Calculated properties

According to GGA-PBEsol, a neutral tantalum-on-silicon antisite defect (TaSi) in C₂SiTa [P6₃mc, hexagonal] (32-atom cell) has an average outward movement of the atoms coordinating the defect site of 0.120 angstrom and a maximum host-atom displacement of 0.161 angstrom.
At the SevenNet-0 (machine-learned potential) level, Al₂GaInO₆ [Cm, monoclinic] shows a modulus of rigidity (Hill average) of 62.12 GPa, an isotropic Young's modulus in the Voigt–Reuss–Hill (VRH) scheme of 163.4 GPa, a Γ-point frequency of the computational cell's topmost phonon branch of 767.9 cm^-1, a mixing energy relative to InGa₃O₆ and InAl₃O₆ in the Cm structure of -5.347 meV per atom, a νH of 0.315 and a polycrystalline P-wave velocity of 6.847 km s⁻¹.
At the GGA-PBEsol level, a gallium dopant on an iron site (GaFe) in Co₃Fe [P6̄m2, hexagonal] (1 in 9) shows a D(E) averaged from about 0.4 eV below to about 0.4 eV above EF of 1.162 states/eV per atom, a degree of spin polarisation around EF of -29.89 %, a total spin magnetic moment of the cell of 58.75 μ_B and a largest single-site spin moment (m_max) of 2.200 μ_B.
At the GGA-PBE level, delta′-LiAl3 [Pm-3m] shows a D(E) averaged from about 0.2 eV below to about 0.2 eV above EF of 0.317 states/eV per atom and an average band velocity magnitude at EF of 11.96 10⁵ m/s.